First-principles data

[ωB97M-V//ωB97X-D3(BJ)] gaseous CrO2(NEtMe)2, name: bis(ethylmethylamido)dioxochromium (remark: spin-contaminated): ΔE_relax (cation, neutral geometry → cation geometry) = -0.33 eV